First-principles data

| Crystal | Space group | System | Method | DOS within ~0.2 eV of EF [states/eV per atom] |
|---|---|---|---|---|
| Al3Mo2 | I4/mmm | (001) in-plane biaxial strain of +2.4%, no out-of-plane cell relaxation | AM05 | 0.521 |
| SrAuAs | P-6m2 | at 1.5 GPa | DFT (PBEsol) | 0.158 |